Computed values

Formula, Symmetry, Case, experiment, Theory, Remark, Magnetic moment [μB per atom]
MoReTe4, P-6m2, -, -, DFT (LDA), -, 0.00
NiB, "P63/mmc, #194", lattice fixed to that of RhB, -, DFT (LDA), -, 0.00
C15 ZrCo2, -, FM spin arrangement, -, WC, -, 0.00
FeNi2O3, "P-3m1, #164", +1.6% biaxial (10-10) strain at constant perpendicular cell length, -, vdW-DF-C09, not the ground state, 1.22
Fe4SeTe3, P4mm, -3% uniaxial strain along [100], -, PBE+D3(BJ), -, 0.99
MnZn, "Pm-3m, #221", -, -, PW91, -, 1.49
O3-LiNiO2, -, +3.6% biaxial (0001) strain at constant perpendicular cell length, -, DFT-PBEsol, -, 0.25
TiNbO4, I-4m2, "+1.6% biaxial strain in the (001) plane, other dimensions held", -, PW91, -, 0.11
RbCoVO4, Pna21, -, -, DFT-r2SCAN, -, 0.00
RuAg, "P-6m2, #187", lattice fixed to that of CoAg, -, DFT-PBE, doubtful, 0.00
TlFeNbO4, "P4322, #95", -, -, DFT-r2SCAN, -, 0.57
CoNiIn, "P3m1, #156", biaxially strained by +2% in the (0001) plane, -, DFT-PBEsol, -, 0.39
CrMnAl24, "C2/m, #12", -, -, DFT-PBE, -, 0.00
L12 MnPt3, -, -, "saturation moment per atom = 1.03 μB (Cu3Au type, 77 K)", LDA (VWN), -, 1.03
MnFePtNi5, "Pmmm, #47", -, -, LAK, -, 1.38
FePtPd2, "Fm-3m, #225", P = 2 GPa, -, DFT-PBE, -, 0.98
V6CoCu, "P-6m2, #187", -, -, DFT-PBE, -, 0.11
GeCrO3, "P-1, #2", -, -, DFT-r2SCAN, -, 0.00
A-site-ordered BaLaMn2O6, -, FM spin arrangement, "BaLaMn2O6 (A-site ordered perovskite, tetragonal, P4/mmm): saturation moment per atom = 0.6 μB (in 5 T field, magnetization)", DFT (LDA), -, 0.70
Cr2OF5, "C2, #5", -, -, DFT-r2SCAN, -, 0.62
MnCo6Pt, "P4/mmm, #123", biaxially strained by +1.5% in the (100) plane, -, DFT-PBEsol, -, 1.32
FeNiB2, "Amm2, #38", +1% biaxial (001) strain at constant perpendicular cell length, -, DFT-PBEsol, -, 0.24
Ca2CrSbO5, "Ima2, #46", -, -, DFT-r2SCAN, -, 0.00
CoNiO4, -, "freestanding sheet, uniaxially strained by -1% along a shortest lattice vector", -, WC, -, 0.16